DFT results

| Formula | Case | Method | Remark | Electronic DOS in a window of about ±0.2 eV centered on the Fermi energy [states/eV per atom] |
|---|---|---|---|---|
| NaCl-type lanthanum phosphide (110) surface | film thickness 12.7 Å | PW91 | doubtful | 0.160 |